Simulation summary

At the r²SCAN level, an O atom (neighbours Zn at 2.00 Å (which has 3 O), Zn at 2.10 Å (4 O), In at 2.12 Å (3 O), In at 2.21 Å (6 O); 2.72 Å from the defect) at an O vacancy holding one H (charge 0; as H on metal; the missing O was bonded to 2 In and 2 Zn; nearest metals In at 1.9 Å, Zn at 2.2 Å, In at 2.3 Å, Zn at 2.3 Å and In at 3.3 Å) in amorphous phase of In-Ga-Zn-O with 4:2:3 cation stoichiometry (remark: not checked against measurements; a learned potential made the glass; this form is never the stable one in HSE06) shows an isotropic hyperfine interaction constant of the ¹⁷O nucleus of -34.0 MHz, a smallest-magnitude principal component of the oxygen-17 hyperfine interaction of -26.5 MHz, an intermediate-magnitude principal value of the ¹⁷O hyperfine tensor of -26.5 MHz and a largest-magnitude ¹⁷O A-tensor principal component of -49.0 MHz.
According to r²SCAN, an O atom (neighbours Zn at 1.88 Å (which has 2 O), Zn at 1.89 Å (4 O), Zn at 1.93 Å (4 O); 3.45 Å from the defect) at an O vacancy holding one H (charge 0; as H on metal; the missing O was bonded to 1 Ga and 3 Zn; nearest metals Ga at 2.0 Å, Zn at 2.0 Å, Zn at 2.5 Å, Zn at 2.5 Å and Zn at 2.8 Å) in a-GaZnO (Ga:Zn = 1:2) (remark: not checked against measurements; a learned potential made the glass; this form is never the stable one in HSE06) has an isotropic hyperfine interaction constant of the ¹⁷O nucleus of -108 MHz, a smallest-magnitude principal component of the oxygen-17 hyperfine interaction of -87.0 MHz, an intermediate-magnitude principal value of the ¹⁷O hyperfine tensor of -87.0 MHz and a largest-magnitude ¹⁷O A-tensor principal component of -151 MHz.
According to LAK on r²SCAN geometries, an O atom (neighbours Ga at 1.85 Å (which has 3 O), Zn at 1.97 Å (4 O), Zn at 2.02 Å (4 O), Zn at 2.26 Å (5 O); 2.92 Å from the defect) at an O vacancy with one H 3.4 Å away (charge 0; as H on metal; the missing O was bonded to 1 Ga and 3 Zn; the metals nearest to the vacant site are Ga at 1.6 Å, Zn at 1.9 Å, Zn at 2.4 Å, Zn at 2.5 Å and Zn at 3.3 Å) in amorphous Ga-Zn oxide (Ga:Zn = 1:5) (remark: not checked against measurements; a learned potential made the glass; the structure isn't a minimum in HSE06; this form is never the stable one in HSE06) has an isotropic hyperfine interaction constant of the ¹⁷O nucleus of -30.7 MHz, a smallest-magnitude principal component of the oxygen-17 hyperfine interaction of -16.2 MHz, an intermediate-magnitude principal value of the ¹⁷O hyperfine tensor of -16.7 MHz and a largest-magnitude ¹⁷O A-tensor principal component of -59.3 MHz.